Computed values

transition-state theory on r2SCAN+rVV10 predicts that the reaction Hf(NEtMe)4 → Hf(NEtMe)3* + NEtMe* (Hf(NEtMe)4 = tetrakis(ethylmethylamido)hafnium) at a full inhibitor layer of (dimethylamino)trimethylsilane (bound by SiMe3(NMe2) → SiC5H14N* + ½ H2; 2.0 per nm²) on bare W(110) slab (A = 1.48 nm², P = 10 Pa) (remark: not checked against measurements; the inhibitors move aside, over an unknown barrier; with estimated vibrations) has a log₁₀ of the Arrhenius prefactor for the surface reaction starting from the adsorbed state, in s⁻¹, at 250 °C of 9.6 and a decadic logarithm of the rate coefficient in s⁻¹ for reaction out of the adsorbed state at 250 °C of -12.0.

r²SCAN gives an O atom (bonded to 1 Ga and 2 Zn; 2.86 Å from the defect) at an O vacancy holding one H (charge +1; as H on metal; the missing O was bonded to 4 Zn; nearest metals Zn at 1.8 Å, Zn at 2.0 Å, Zn at 2.5 Å, Zn at 3.0 Å and Ga at 3.0 Å) in amorphous gallium zinc oxide with an atomic Ga:Zn ratio of 1:2 (remark: not checked against measurements; a learned potential made the glass; without the cell's charged background, about 0.2 eV higher per unit of positive charge; with the core hole its sign may differ) an initial-state O 1s core-level binding energy shift relative to the O average in the defect-free film of -0.36 eV and a defect-induced initial-state shift in the O 1s binding energy of the same atom of 0.06 eV.

LAK on r2SCAN geometries predicts that an In atom (neighbours O at 2.07, 2.10, 2.13, 2.20, 2.28 and 2.62 Å; nearest metal Zn at 3.02 Å; 5.27 Å from the defect) at an O vacancy (charge +1; the missing O was bonded to 1 In, 1 Ga and 1 Zn; nearest metals Zn at 1.9 Å, Ga at 2.0 Å, In at 2.6 Å, Ga at 2.6 Å and In at 2.9 Å) in am-InGaZnO₄ (remark: a learned potential made the glass; it may ionize in a larger cell; this form is never the stable one in HSE06) has a s-like net spin within the atom's PAW radius of 0.005 electrons, a p-orbital spin population in the atom's PAW sphere of 0.002 electrons and a d spin density integrated over the atom's PAW sphere of 0.001 electrons.

LAK + Boltzmann transport with a constant relaxation time predicts that hexagonal BaCuAs [#194] (r2SCAN-optimized geometry) (remark: the same calculation in r2SCAN missed its lab check on Hall coefficients for a constant mean free path; without dispersion, so weakly bound layers or chains may lie too far apart; its Fermi surface is small, so slight doping could change this greatly; it has a gap, or nearly one, in some functional, so may be no metal; the mean Hall coefficient's sign depends on the scattering that is assumed; so anisotropic that a polycrystal's value can lie far from the mean) has an ordinary low-field Hall coefficient R_H for B ∥ a at 295 K (negative for electrons) of -2.10 ×10⁻¹⁰ m³/C, a 295 K low-field ordinary Hall coefficient (B along c, electrons negative, holes positive) of 759 ×10⁻¹⁰ m³/C and an ordinary Hall effect (OHE) coefficient averaged over orientations at 295 K (weak field, negative for electrons) of 252 ×10⁻¹⁰ m³/C.